First-principles data

transition-state theory on r2SCAN+rVV10 (no better than guessing on published processes) predicts that the initial uptake of bis(ethylcyclopentadienyl)ruthenium after the inhibitor aniline (100 Pa; a full layer wherever it stays) on clean Ru(0001) vs. SiOCH modelled as methylated a-SiO2 with 2.8 Si-CH3/nm² and 1.4 OH/nm² (precursor at 10 Pa) (remark: this method missed its lab check on sticking probabilities; first steps on ideal surfaces, not a film's selectivity; one patch of a glass that a learned potential made; the limits are for a further step that takes 1 s or no time; the slab may have a lower form; this approach missed its lab check on selectivity; uptake on Ru(0001) may be too high; uptake on SiOCH is rough) has a lower limit of log10 r_uptake(Ru(0001)) − log10 r_uptake(SiOCH) at 150 °C of 18.8 and an upper estimate of log10 of the uptake rate on Ru(0001) relative to SiOCH at 150 °C of 22.8.